## ordered Mg0.6Zn0.4O (space group I4/mmm, No. 139), (1 1 0)-oriented surface, 6.4 Å film
WC results
ionization potential: 4.6 eV

## AgCuAs2S2 (space group Pmn21), (100) surface, 7.8 Å film
PBE results
ionization potential: 5.1 eV